Er4Sc2O9 (C2/m, #12)
functional: r2SCAN
volume per atom: 12 A^3/atom

FeTiF6 (R-3, #148)
functional: r2SCAN+rVV10
volume per atom: 12 A^3/atom